Computed values

compound & symmetry & functional & volume per atom [Å^3/atom] \\
\hline
IrRhPt$_{10}$ & No. 139 & HSE06 hybrid DFT & 14.9 \\